DFT results

Within r2SCANh, Ni2Pd5O12 (P2/m) is found to have a largest local moment of 1.67 Bohr magnetons, a saturation magnetisation μ_0M_s of 0.00 T and a ferromagnetic stabilization energy relative to the lowest competing magnetic order of -22 meV per magnetic atom. Mg2ZnO3 (I4/mmm) was studied in DFT-r2SCAN (remark: or more), where its largest principal effective mass of holes equals 50 m₀. Within r2SCAN+rVV10, PbSnTe2 (P21/m) is found to have a rigidity modulus of 13 GPa and an elastic modulus of 34 GPa. ordered CuMn2Te0.5Se3S0.5 (R-3m) was studied in DFT-r2SCAN, where its calculated VBM–CBM gap equals 0.00 eV. Pd6AuAl (C2/m) was studied in DFT-r2SCAN, where its bulk modulus equals 178 GPa. Cu9Al (Pmma) was studied in DFT-r2SCAN, where its bulk modulus equals 157 GPa. MgZn3Al4B4O16 (Pm) was studied in DFT-r2SCAN, where its magnetic moment per atom equals 0.00 μB/atom. Cu3Sc2GaO6 (P63/mcm) was studied in DFT-HSE06, where its calculated VBM–CBM gap equals 3.47 eV. Within DFT-r2SCAN, CsLaRh4As4 (P4/mmm) is found to have a ρ_calc of 7.54 g cm⁻³, an atomization energy per atom of 4.62 eV atom⁻¹ and a density of states at the Fermi level of 0.478 per eV per atom. Within DFT-HSE06, Na6AlB26N26H6(BH4)3 (P3) is found to have a calculated VBM–CBM gap of 3.68 eV. Co2IrB (Pnma) was studied in DFT-r2SCAN, where its E_f equals -0.13 eV atom⁻¹. Within DFT-r2SCAN, Zr3Mo4Ge2Si2 (Immm) is found to have a ρ_calc of 7.59 g cm⁻³, a formation energy with respect to competing phases of 98 meV atom⁻¹, an atomization energy per atom of 5.71 eV atom⁻¹ and a density of states at the Fermi level of 0.42 per eV per atom. Gd12Al12O35 (P1) was studied in DFT-r2SCAN, where its rigidity modulus equals 119 GPa and its elastic modulus equals 297 GPa. La2O3 (R-3m) was studied in DFT-HSE06, where its calculated direct gap Eg^dir equals 5.21 eV. When La2O3 (C-form, Ia-3) is measured, the optical gap is 5.6 eV (film, onset of strong absorption, UV absorption edge). Within DFT-r2SCAN, BaZr4Tc2RuSn (P4/nmm) is found to have a rigidity modulus of 36 GPa and an elastic modulus of 90 GPa. GdZr7O15F (P1) was studied in DFT-r2SCAN (remark: the magnetic order is undecided), where its largest local moment equals 6.84 Bohr magnetons, its saturation magnetisation μ_0M_s equals 0.28 T and its ferromagnetic stabilization energy relative to the lowest competing magnetic order equals 0.0 meV per magnetic atom. Within DFT-r2SCAN, Ti8B16H (P-6m2) is found to have a magnetic moment per atom of 0.00 μB/atom. Within GW (G0W0 from HSE06), ordered Hg0.45Cd0.55Te0.2S0.8 (P-4) (start: HSE06) is found to have a calculated VBM–CBM gap of 1.27 eV. The point defect Va(N)^{0} in Al35VN36 (P3m1) was studied in DFT-r2SCAN, where its vacancy-induced change in total magnetic moment equals 1 Bohr magnetons. Within DFT-r2SCAN, AcNi2As2 (P4/nmm) is found to have a magnetic moment per atom of 0.00 μB/atom. Ni5AlSe (P4/mmm) was studied in DFT-r2SCAN, where its bulk modulus equals 169 GPa. Zn2Sn3Ta2O13 (P-1) was studied in DFT-r2SCAN, where its rigidity modulus equals 77 GPa and its elastic modulus equals 203 GPa. Within r2SCAN+rVV10, the (010) surface of OsSbSe (P21/c) is found to have a surface formation energy of 1.45 J m⁻². Zn5OS4 (Cmc21) was studied in DFT-r2SCAN, where its bulk modulus equals 85 GPa.